GaN(0001), with NH2 on three in four of the top Ga atoms and NH3 on the rest, after adsorbing 3.8 HF per nm², 1.05 nm² cell
functional: r2SCAN+rVV10
remark: the polar slab has an unscreened field
mean Bader charge (added H bonded to 1 N): 0.35 e
mean H-N bond length (added H bonded to 1 N): 1.013 Å

bond scission of adsorbed Mo(CH<sub>2</sub>CHCHCH<sub>2</sub>)<sub>3</sub> that gives Mo(CH<sub>2</sub>CHCHCH<sub>2</sub>)<sub>2</sub>(CH<sub>2</sub>CHCCH<sub>2</sub>)* and H* on molybdenum (110)
functional: harmonic transition-state theory on RPBE//rev-vdW-DF2
remark: the barrier may be far too high, as the path may not begin at the reactant's lowest pose
log10 of the forward rate constant in s⁻¹ (200 °C): 4.7
log10 of the forward rate constant in s⁻¹ (300 °C): 6.4
log10 of the forward rate constant in s⁻¹ (400 °C): 7.6

bare θ-TaN(0001), ending in Ta, Hf atom (in Cl2Hf; bonded to 2 Cl, and to 3 Ta of the surface) of reacted HfCl4 (split into Cl2Hf (on Ta) and 2 × Cl (on Ta)), surface concentration Γ = 1.12 nm⁻²
functional: PBEsol ΔSCF on r2SCAN+rVV10 geometries
remark: not checked against measurements; the surface is metastable, as it has a lower form; other products may be lower; less sure for a transition metal in a compound
core-level Hf 4f7/2 binding-energy shift (relative to Hf bonded to 4 Cl in gaseous HfCl4, after adding the adsorbate-free surface's work function): -3.98 eV

amorphous InGaZnO_x (In/Ga/Zn molar ratio 1/4/1), O atom (bonded to 2 In, 1 Ga and 1 Zn at 1.93 to 2.36 Å), non-defective cell, melt-quench realization 3
functional: LAK on r2SCAN geometries
remark: such values missed their lab check; a learned potential made the glass
quadrupole coupling C_Q of ¹⁷O: 3.89 MHz